Simulation summary

rev-vdW-DF2 predicts that AlH2(iPr-amd) adsorbed on Al-terminated θ-CuAl2(001) (iPr-amd: N,N'-diisopropylacetamidinate) (remark: this method missed its lab check on binding energies) has a Gibbs adsorption energy within the harmonic approximation at 200 °C and 10 Pa of -0.16 eV, a Gibbs adsorption energy within the harmonic approximation at 300 °C and 10 Pa of 0.20 eV and a Gibbs adsorption energy within the harmonic approximation at 400 °C and 10 Pa of 0.56 eV.